Calculated properties

Q: What does HISS give for Al on Ga's site near the interface of amorphous SiO2 on β-Ga2O3(-201) (site 2.5 Å deep in the β-Ga2O3 layer from interface 1) (remark: one site in one model; shallow levels aren't counted; includes a wider rearrangement of the stack)?
A: The stable charge with the Fermi level at the VBM of β-Ga2O3 is 2 e and the stable charge with the Fermi level at the CBM of β-Ga2O3 is 0.00 e.